[hybrid DFT (HSE06)] La2CoPtO6 (P21/c), (010) surface, 11.6 Å film (remark: doubtful: it includes the strain energy of another functional's geometry): specific surface energy = 1.43 J m⁻²
[DFT-PBEsol] Pb5Se4Te (I4/mmm), (001) surface, 15.4 Å film: specific surface energy = 0.25 J m⁻²
[PBEsol+D3(BJ)] SrSnF6 (Fm-3m), (001) slab, 17.5 Å thick: specific surface energy = 0.36 J m⁻²
[r2SCAN+D3(BJ)-ATM] Ca2Zn3In (Cm), (010) surface, 6.8 Å film: specific surface energy = 1.08 J m⁻²
[DFT (r2SCAN)] TiVRuSn (F-43m), (110) slab, 4.4 Å thick: specific surface energy = 1.86 J m⁻²
[DFT-PBEsol] FrLuS2 (R-3m), (11-20) slab, 6.0 Å thick: specific surface energy = 0.63 J m⁻²
[hybrid DFT (HSE06)] Sr2Rh3Sb4 (Fmmm), (001) slab, 19.9 Å thick (remark: doubtful: it includes the strain energy of another functional's geometry): specific surface energy = 0.17 J m⁻²
[r2SCAN+D3(BJ)] θ-CuGa2 (P4/mmm), (001) surface, 5.8 Å film (remark: doubtful: it includes the strain energy of another functional's geometry): specific surface energy = 1.30 J m⁻²
[SevenNet-0 (machine-learned potential)] Ti3IrO (Cmcm), (110) surface, 11.4 Å film (remark: doubtful: the cells may differ in a second way, such as a distortion that only some of them made, so their differences needn't come from the stated change): specific surface energy = 1.53 J m⁻²
[PET-OMAD-S (machine-learned potential)] Sc2N (P63mc), (11-20) surface, 4.8 Å film (remark: doubtful: the cells may differ in a second way, such as a distortion that only some of them made, so their differences needn't come from the stated change): specific surface energy = 1.67 J m⁻²
[EAM (force field)] Ti2Fe (I4/mmm), (100) slab, 8.9 Å thick: specific surface energy = 1.84 J m⁻²
[HSE03+SOC] TiNbMo (P3m1), (11-20) slab, 11.2 Å thick (remark: doubtful: it includes the strain energy of another functional's geometry): specific surface energy = 2.42 J m⁻²
[HISS+SOC] SrMg2PtGa (I4mm), (100) slab, 4.4 Å thick (remark: doubtful: it includes the strain energy of another functional's geometry): specific surface energy = 0.81 J m⁻²
[DFT-PBEsol] FeAl6Ge2 (P-62m), (10-10) surface, 5.8 Å film: specific surface energy = 0.95 J m⁻²
[vdW-DF2] Cu2O (cuprous oxide) (Pn-3m), (311) slab, 6.4 Å thick (remark: doubtful: it includes the strain energy of another functional's geometry): specific surface energy = 0.90 J m⁻²
[DFT (r2SCAN)] ReB2-type tungsten diboride, (10-10) slab, 5.0 Å thick: specific surface energy = 2.73 J m⁻²